Simulation summary

formula & symmetry & case & theory & remark & result \\
\hline
amorphous indium gallium zinc oxide with an atomic ratio of In:Ga:Zn = 2:2:1 & - & Ga atom (bonded to 5 O; 2.95 Å from the defect) at interstitial H (charge +1; as a hydroxyl; nearest metals Ga at 2.4 Å, In at 2.5 Å, Ga at 2.5 Å, Zn at 2.6 Å and Ga at 2.9 Å) & HSE06 on r2SCAN geometries & such values missed their lab check; a learned potential made the glass & quadrupole coupling C_Q of ⁷¹Ga 17.2 MHz \\
tetragonal germania & - & Y dopant on a Ge site (Y_Ge), energetically preferred configuration in each charge state & DD-r2SCAN & the supercell may bias an open shell's anisotropy; not checked against measurements & slope of the formation energy with tensile biaxial strain in the (001) plane (charge +1, Fermi level at the valence band top) -307 meV/%; slope of the formation energy with tensile strain under uniaxial stress along [100] (charge +1, Fermi level at the valence band top) -80 meV/% \\
hydrogenated amorphous silicon nitride (SiN:H) with 20% H (modelled as Si44N62H26) & - & reaction Si-N + H2 → Si-H + H-N of one molecule with one Si-N bond, at one 1.71 Å bond picked as typical, with the attacked Si bonded to 4 N, and the leaving N to 3 Si at angles of 111° and 131° to the bond & r2SCAN on r2SCAN+rVV10 geometries & barely checked against measurements; the glass is a bond-switching model; other bonds change too; probably about 0.2 eV too low, to judge by coupled cluster on molecules; the highest of 2 saddles; the attacked bond doesn't fully break & transition-state energy (relative to the free gas and the empty glass) 2.55 eV; activation barrier (from the molecule's lowest state beside the bond) 2.04 eV \\
Al(CH3)F_ad → Al(CH3)_ad + F_ad on Al-terminated γ-TiAl (110) & - & - & rev-vdW-DF2 & this method puts whole depositions too far uphill & reaction energy (each species adsorbed separately) 0.30 eV \\
initially bare AlN(10-10), after adsorbing 6.5 HCl per nm² & - & 0.93 nm² cell & r2SCAN+rVV10 & - & mean Bader charge before the modification (surface Al bonded to 1 Cl of the added atoms) 2.43 e; mean Bader charge after the modification (surface Al bonded to 1 Cl of the added atoms) 2.50 e; mean length of the intact back bonds to N before the modification (surface Al bonded to 1 Cl of the added atoms) 1.810 Å; mean length of the intact back bonds to N after the modification (surface Al bonded to 1 Cl of the added atoms) 1.891 Å \\
Ga-Zn-O in the amorphous phase (Ga:Zn at. ratio 2:1) & - & O atom (bonded to 3 Ga; 3.11 Å from the defect) at interstitial H (charge -1; as a hydroxyl; nearest metals Ga at 2.5 Å, Ga at 2.5 Å, Zn at 2.9 Å, Ga at 3.0 Å and Ga at 3.2 Å) & LAK on r2SCAN geometries & such values missed their lab check; a learned potential made the glass; metals trap two of the electrons, and in HSE06 such forms are almost never as stable as charge +1; includes a lasting rearrangement of the glass; the sign means little, as η is near 1 & quadrupole coupling C_Q of ¹⁷O -5.62 MHz \\
zinc-blende indium(III) phosphide & F-43m, cubic & - & PBEsol (partly with r2SCAN force constants) & - & highest phonon frequency 10.2 THz; direction-averaged slow transverse sound speed 2.43 km/s; direction-averaged fast transverse sound speed 2.86 km/s; direction-averaged longitudinal sound speed 4.87 km/s \\
reaction Al(CH3)3Cl* + Cu* → Al(CH3)2Cl* + Cu(CH3)* on Cu(111) & - & - & harmonic transition-state theory on r2SCAN+rVV10//rev-vdW-DF2 & the same calculation in rev-vdW-DF2 missed its lab check on barriers; the saddle is only one stage's, and another may be higher; DFT didn't follow the whole path & log10 of the forward rate constant in s⁻¹ (200 °C, per site at unit coverages) 11.1; log10 of the forward rate constant in s⁻¹ (300 °C, per site at unit coverages) 11.3; log10 of the forward rate constant in s⁻¹ (400 °C, per site at unit coverages) 11.5 \\